Calculated properties

Crystal & Space group & System & Method & Remark & Effective mass of electrons [m_e] \\
\hline
monoclinic CsH2PO4 & P21/m & [001], [010] shear strain component = +2.25% & LDA & - & 0.46 \\
BaSrTi2O6 & Pm & +2.4% biaxial strain in the (001) plane, other dimensions held & r²SCAN & - & 1.00 \\
WMo3Se3Te5 & P3m1 & +1.12% shear strain between [1-100] and [0001] & LDA & - & 0.47 \\
trigonal GaAlP2 (gallium aluminum phosphide) & P3m1 & -1.6% axial strain in the [0001] direction & PBE & - & 0.16 \\
monoclinic Mg2SnGeN4 & Pc & +1% axial strain in the [001] direction & PBE & - & 0.21 \\
perovskite BaZrS3 & - & +1.5% equibiaxial strain in (010) & PBEsol & - & 0.29 \\
orthorhombic W3MoS8 (tungsten molybdenum sulfide) & Pmm2 & +1.6% equibiaxial strain in (010) & rev-vdW-DF2 & doubtful & 0.55 \\
orthorhombic SnO (tin oxide) & Cmc21 & - & SCAN & - & 0.28 \\
orthorhombic HfGe2TiO8 & Pmm2 & +3% axial strain in the [010] direction & optB88-vdW & - & 0.38 \\
rhombohedral Ti2Zr3O10 (titanium zirconium oxide) & R-3m & under 2 GPa pressure & PBEsol & - & 1.30 \\
In4Ga3AlN8 & P-4 & +3% biaxial strain in the (001) plane & PBEsol & - & 0.07 \\
tetragonal SrPbTi2O6 (strontium lead titanium oxide) & P4/mmm & +2% (001) biaxial strain, out-of-plane dimension fixed & PBE & doubtful & 0.68 \\
marcasite FeS2 & Pnnm & -1% equibiaxial strain in (001) & PBEsol & - & 1.47 \\
tetragonal InGa5Al2N8 (indium gallium aluminum nitride) & I-4m2 & -0.5% equibiaxial strain in (001) & GLLB-SC & - & 0.21 \\
hexagonal WMoTe4 (tungsten molybdenum telluride) & P-6m2 & +3% equibiaxial strain in (0001) & WC & - & 0.73 \\
monoclinic SnMgGe2N4 & Cm & +1.2% equibiaxial strain in (001) & PBEsol & doubtful: the k-points may have missed a band edge, or a crossing of bands & 0.58 \\
rock-salt CaS & - & +0.75% equibiaxial strain in (001) & PBE & doubtful & 0.44 \\
orthorhombic Na2RbS3 (sodium rubidium sulfide) & Amm2 & - & PBE & - & 0.55 \\
rock-salt KH & - & - & AM05 & - & 0.51 \\
cubic CsRbCd2F6 (cesium rubidium cadmium fluoride) & Fm-3m & +2% strain along the [111] axis, no transverse cell relaxation & RPBE & - & 0.43 \\
trigonal LaScAl2O6 (lanthanum scandium aluminum oxide) & P-3m1 & - & PBE & - & 0.41 \\
cubic Na4Br3Cl & Pm-3m & - & r²SCAN & - & 0.35 \\
RbOH & Cmcm & +4.5% shear strain between [010] and [001] & LDA & - & 0.39 \\
monoclinic SiGe5N8 & Pm & +3% equibiaxial strain in (001) & PBEsol & - & 0.24 \\